First-principles data

Na2AuBi (P63/mmc, no. 194) by r²SCAN -> formation enthalpy -0.4 eV/atom
TlSe-type thallium indium ditelluride by r2SCAN+rVV10 -> ρ_calc 7.27 g/cc, energy above the lowest-energy combination of other phases -82 meV atom⁻¹, atomization energy per atom 2.98 eV/atom
NaMgBi (P63mc, no. 186) by r²SCAN -> formation enthalpy -0.5 eV/atom
KLi4Sb4 (Immm, no. 71) by r2SCAN+rVV10 -> ρ_calc 4.40 g/cc, energy above the lowest-energy combination of other phases 91 meV atom⁻¹, atomization energy per atom 2.54 eV/atom, DOS at the Fermi level 0.22 per eV per atom
Cs2HgMnCl6 (Fm-3m) by r2SCAN+U+rVV10, averaged at 300 K -> ⟨mh*⟩ 0.59 m_0
Cu2IBr (I-42d) by r2SCAN+rVV10 -> ρ_calc 5.68 g/cc, energy above the lowest-energy combination of other phases 44 meV atom⁻¹, atomization energy per atom 3.03 eV/atom
BaY2F8 (BYF) (C2/m, no. 12) by HSE06 -> calculated bandgap energy 9.5 eV
KNa(IO3)2 (R3, no. 146) by an optimally tuned hybrid (PBE-based, with a spin-orbit correction) -> calculated direct–fundamental bandgap difference (optimally tuned hybrid functional) 0.05 eV
RbZn4P3 (P4/mmm) by HSE06 -> net magnetization 0.0 μ_B/atom
BaPdBi (P63/mmc, no. 194) by PBEsol -> electron-phonon resistivity at 300 K 73 micro-ohm cm
Sc3PbN (Pm-3m, no. 221) by PBEsol -> clean-limit coherence length 435 nm, λ × mean-squared phonon energy 371 meV², superconducting gap anisotropy on the Fermi surface 106 %, London penetration depth λL in the clean limit 68 nm, logarithmic average phonon frequency ω_log 23.2 meV
Ti8CO4 (P-4m2, no. 115) by r2SCAN+rVV10 -> volume per atom 11 Å³ per atom
YbAl2S4 (ytterbium thioaluminate) (Cccm, no. 66) by r²SCAN -> volume per atom 22 Å³ per atom
Cr2Se2S (C2/m, no. 12) by r2SCAN, averaged at 300 K -> ⟨mh*⟩ 0.44 m_0
LiYS2 (R-3m) by r2SCAN with independent particles and HSE06's gap, at long wavelengths -> static birefringence Δn (IPA) 0.084, static refractive index in the independent-particle approximation 2.30
ilmenite silver antimonate (R-3, no. 148) by r2SCAN+rVV10 -> ρ_calc 6.78 g/cc, energy above the lowest-energy combination of other phases 21 meV atom⁻¹, atomization energy per atom 4.08 eV/atom
KYbAu2Sb2 (P-3m1, no. 164) by r2SCAN+rVV10 -> ρ_calc 8.50 g/cc, energy above the lowest-energy combination of other phases -35 meV atom⁻¹, atomization energy per atom 3.46 eV/atom, DOS at the Fermi level 0.91 per eV per atom
epsilon-Cu3Sb (Pmmn) by r²SCAN -> formation enthalpy 0.1 eV/atom; vs experiment: Cu3Sb (phase not stated): formation enthalpy = -2.5 kcal/mol (298 K)
cubic potassium cobalt fluoride by r2SCAN+U -> ρ_calc 3.83 g/cc, energy above the lowest-energy combination of other phases -28 meV atom⁻¹; vs experiment: density = 3.821 g/cm³ (cubic perovskite, 298 K, X-ray density)
ScAl3O6 (Cm, no. 8) by r²SCAN -> net magnetization 0.0 μ_B/atom
TlAsTe2 (R-3m, no. 166) by r2SCAN+rVV10 -> ρ_calc 7.33 g/cc, atomization energy per atom 2.73 eV/atom
RaMoO4 (I41/amd) by HSE06 -> calculated bandgap energy 5.5 eV
SrMgAu (Pnma) by r2SCAN, from the optical spectrum -> ħω_p (Drude) 3.88 eV
CuSn (P6/mmm, no. 191) by PBE -> ρ_calc 7.61 g/cc, energy above the lowest-energy combination of other phases 94 meV atom⁻¹, atomization energy per atom 3.28 eV/atom, DOS at the Fermi level 0.46 per eV per atom
LiPdH (P4/mmm) by isotropic Eliashberg theory in r2SCAN -> superconducting critical temperature Tc (isotropic Migdal–Eliashberg, r2SCAN) 0.0 K
Hf3Ge2 (P4/mbm) by r²SCAN -> superconducting gap variation over the Fermi surface (r2SCAN) 93 %, clean-limit coherence length 402 nm, r2SCAN London penetration depth λL in the clean limit 70 nm, twice the first moment of the Eliashberg function α²F(ω) in r2SCAN 145 meV², logarithmic average phonon frequency ω_log in r2SCAN 14.3 meV
Mo3Tc2 (R-3m, no. 166) by r2SCAN+rVV10 -> formation enthalpy 0.1 eV/atom
CuGaSi2As4 (I-4, no. 82) by r²SCAN -> high-frequency dielectric constant ε∞ (r2SCAN) 13.49
Ba2MnCd3Sb4 (P3m1) by r2SCAN+rVV10 -> average electron effective mass 0.14 m_0
NaPt2Bi3 (R3m, no. 160) by r²SCAN -> formation enthalpy -0.3 eV/atom
Y2ON (I41/amd, no. 141) by linear response in PBEsol -> electron-phonon coupling constant λ 0.38
BaAg2O4 (I41/a, no. 88) by r²SCAN -> volume per atom 15 Å³ per atom